Computed values

Calculations on B8Ce15N25 (space group R-3c, no. 167) with B3LYP yield a spin moment of cerium of 0.94 μB.